Simulation summary

| Compound | Symmetry | Method | Result |
|---|---|---|---|
| Ag₂PtF₆ | P4₂/mnm | r2SCAN + spin-orbit coupling | valence-band spin splitting 0.00 meV; linear spin-splitting coefficient for holes 0.00 eV Å; conduction-band spin splitting Δ_c 0.00 meV; spin-splitting parameter α of the conduction band 0.00 eV Å |
| CaZnSnAs2 | Cmc21 | r2SCAN + spin-orbit coupling | valence-band spin splitting 2 meV; conduction-band spin splitting Δ_c 11 meV; spin-splitting parameter α of the conduction band 0.31 eV Å |
| C₁₀H₁₈N₄O₄S₃ | P1̄ | r2SCAN + spin-orbit coupling | valence-band spin splitting 0.00 meV; linear spin-splitting coefficient for holes 0.00 eV Å; conduction-band spin splitting Δ_c 0.00 meV; spin-splitting parameter α of the conduction band 0.00 eV Å |
| rhenium(III) bromide (ReBr₃) | R3̄m | r2SCAN + spin-orbit coupling | valence-band spin splitting 0.00 meV; linear spin-splitting coefficient for holes 0.00 eV Å; conduction-band spin splitting Δ_c 0.00 meV; spin-splitting parameter α of the conduction band 0.00 eV Å |
| CuAlSe2 | P42/m | r2SCAN + spin-orbit coupling | valence-band spin splitting 0.00 meV; linear spin-splitting coefficient for holes 0.00 eV Å; conduction-band spin splitting Δ_c 0.00 meV; spin-splitting parameter α of the conduction band 0.00 eV Å |
| LiSrSeBr | R3̄m | r2SCAN + spin-orbit coupling | valence-band spin splitting 0.00 meV; linear spin-splitting coefficient for holes 0.00 eV Å; conduction-band spin splitting Δ_c 0.00 meV; spin-splitting parameter α of the conduction band 0.00 eV Å |
| KNbSiO₅ | C2/c | r2SCAN + spin-orbit coupling | valence-band spin splitting 0.00 meV; linear spin-splitting coefficient for holes 0.00 eV Å; conduction-band spin splitting Δ_c 0.00 meV; spin-splitting parameter α of the conduction band 0.00 eV Å |
| Rb₂TiI₄F₂ | C2/m | r2SCAN + spin-orbit coupling | valence-band spin splitting 0.00 meV; linear spin-splitting coefficient for holes 0.00 eV Å; conduction-band spin splitting Δ_c 0.00 meV; spin-splitting parameter α of the conduction band 0.00 eV Å |
| C₇H₇Cl₂NO₂S | P1̄ | r2SCAN + spin-orbit coupling | valence-band spin splitting 0.00 meV; linear spin-splitting coefficient for holes 0.00 eV Å; conduction-band spin splitting Δ_c 0.00 meV; spin-splitting parameter α of the conduction band 0.00 eV Å |
| Ca2Zr3O8 | C2/m | r2SCAN + spin-orbit coupling | valence-band spin splitting 0.00 meV; linear spin-splitting coefficient for holes 0.00 eV Å; conduction-band spin splitting Δ_c 0.00 meV; spin-splitting parameter α of the conduction band 0.00 eV Å |
| Cs₃RbTl₂F₆ | C2/m | r2SCAN + spin-orbit coupling | valence-band spin splitting 0.00 meV; linear spin-splitting coefficient for holes 0.00 eV Å; conduction-band spin splitting Δ_c 0.00 meV; spin-splitting parameter α of the conduction band 0.00 eV Å |
| Tl₂RhF₅ | C2/c | r2SCAN + spin-orbit coupling | valence-band spin splitting 0.00 meV; linear spin-splitting coefficient for holes 0.00 eV Å; conduction-band spin splitting Δ_c 0.00 meV; spin-splitting parameter α of the conduction band 0.00 eV Å |
| Bi₂Si₂O₇ | C2/m | r2SCAN + spin-orbit coupling | valence-band spin splitting 0.00 meV; linear spin-splitting coefficient for holes 0.00 eV Å; conduction-band spin splitting Δ_c 0.00 meV; spin-splitting parameter α of the conduction band 0.00 eV Å |
| Li4ZnCl6 | Cc | r2SCAN + spin-orbit coupling | valence-band spin splitting 0.00 meV; linear spin-splitting coefficient for holes 0.06 eV Å; conduction-band spin splitting Δ_c 0.00 meV |
| Cs3AsO3 | P213 | r2SCAN + spin-orbit coupling | valence-band spin splitting 0.00 meV; conduction-band spin splitting Δ_c 1 meV |
| SrBi₄Si₃O₁₃ | P6₃ | r2SCAN + spin-orbit coupling | valence-band spin splitting 13 meV; conduction-band spin splitting Δ_c 140 meV; spin-splitting parameter α of the conduction band 0.57 eV Å |
| NbBr₃F₆ | P1̄ | r2SCAN + spin-orbit coupling | valence-band spin splitting 0.00 meV; linear spin-splitting coefficient for holes 0.00 eV Å; conduction-band spin splitting Δ_c 0.00 meV; spin-splitting parameter α of the conduction band 0.00 eV Å |
| K2InCl5·H2O | Pnma | r2SCAN + spin-orbit coupling | valence-band spin splitting 0.00 meV; linear spin-splitting coefficient for holes 0.00 eV Å; conduction-band spin splitting Δ_c 0.00 meV; spin-splitting parameter α of the conduction band 0.00 eV Å |
| LaAuO | R3̄m | r2SCAN + spin-orbit coupling | valence-band spin splitting 0.00 meV; linear spin-splitting coefficient for holes 0.00 eV Å; conduction-band spin splitting Δ_c 0.00 meV; spin-splitting parameter α of the conduction band 0.00 eV Å |
| Cs₈Ga₅H₁₅ | Fd3̄ | r2SCAN + spin-orbit coupling | valence-band spin splitting 0.00 meV; linear spin-splitting coefficient for holes 0.00 eV Å; conduction-band spin splitting Δ_c 0.00 meV; spin-splitting parameter α of the conduction band 0.00 eV Å |
| BaAg₂HfF₈ | P2/m | r2SCAN + spin-orbit coupling | valence-band spin splitting 0.00 meV; linear spin-splitting coefficient for holes 0.00 eV Å; conduction-band spin splitting Δ_c 0.00 meV; spin-splitting parameter α of the conduction band 0.00 eV Å |
| Cs₃Na₂Cl₅ | Immm | r2SCAN + spin-orbit coupling | valence-band spin splitting 0.00 meV; linear spin-splitting coefficient for holes 0.00 eV Å; conduction-band spin splitting Δ_c 0.00 meV; spin-splitting parameter α of the conduction band 0.00 eV Å |
| RaB₂H₆ | R3m | r2SCAN + spin-orbit coupling | valence-band spin splitting 0.00 meV; conduction-band spin splitting Δ_c 130 meV |
| Ca₃SiN₃H | C2/c | r2SCAN + spin-orbit coupling | valence-band spin splitting 0.00 meV; linear spin-splitting coefficient for holes 0.00 eV Å; conduction-band spin splitting Δ_c 0.00 meV; spin-splitting parameter α of the conduction band 0.00 eV Å |
| ZnAlON | Pca2₁ | r2SCAN + spin-orbit coupling | valence-band spin splitting 28 meV; conduction-band spin splitting Δ_c 0.00 meV |
| TlSr₂LaS₄ | P2/m | r2SCAN + spin-orbit coupling | valence-band spin splitting 0.00 meV; linear spin-splitting coefficient for holes 0.00 eV Å; conduction-band spin splitting Δ_c 0.00 meV; spin-splitting parameter α of the conduction band 0.00 eV Å |
| Cs₃BSe₃O₁₂ | P2₁/c | r2SCAN + spin-orbit coupling | valence-band spin splitting 0.00 meV; linear spin-splitting coefficient for holes 0.00 eV Å; conduction-band spin splitting Δ_c 0.00 meV; spin-splitting parameter α of the conduction band 0.00 eV Å |
| Cs₃RbCd₂H₈ | P3̄m1 | r2SCAN + spin-orbit coupling | valence-band spin splitting 0.00 meV; linear spin-splitting coefficient for holes 0.00 eV Å; conduction-band spin splitting Δ_c 0.00 meV; spin-splitting parameter α of the conduction band 0.00 eV Å |
| CsGaHP₃O₁₀ | Pca2₁ | r2SCAN + spin-orbit coupling | valence-band spin splitting 0.00 meV; conduction-band spin splitting Δ_c 0.00 meV |
| RbTlRuBr₆ | P312 | r2SCAN + spin-orbit coupling | valence-band spin splitting 67 meV; linear spin-splitting coefficient for holes 0.37 eV Å; conduction-band spin splitting Δ_c 29 meV; spin-splitting parameter α of the conduction band 0.20 eV Å |
| C₇H₁₂O₄ | P1̄ | r2SCAN + spin-orbit coupling | valence-band spin splitting 0.00 meV; linear spin-splitting coefficient for holes 0.00 eV Å; conduction-band spin splitting Δ_c 0.00 meV; spin-splitting parameter α of the conduction band 0.00 eV Å |
| K₂ThO₃ | C2/m | r2SCAN + spin-orbit coupling | valence-band spin splitting 0.00 meV; linear spin-splitting coefficient for holes 0.00 eV Å; conduction-band spin splitting Δ_c 0.00 meV; spin-splitting parameter α of the conduction band 0.00 eV Å |